{"formula": "diamond (C)", "case": "substitutional manganese impurity, net charge: +1, number of unpaired electrons: 2", "xc": "r2SCAN meta-GGA", "displacement of Mn from the lattice site [Å]": 0.01}
{"formula": "2H-AlN", "case": "manganese substitutional on aluminum, net charge: -1, number of unpaired electrons: 5", "xc": "r2SCAN meta-GGA", "displacement of Mn from the lattice site [Å]": 0.02}
{"formula": "α-GaN", "case": "manganese substitutional on gallium, charge state 0, 4 unpaired spins", "xc": "r2SCAN meta-GGA", "displacement of Mn from the lattice site [Å]": 0.01}
{"formula": "zinc-blende SiC", "case": "manganese substitutional on carbon, charge state +2, 3 unpaired electrons, off-site Mn resembling a vacancy-interstitial pair", "xc": "r2SCAN meta-GGA", "displacement of Mn from the lattice site [Å]": 1.45}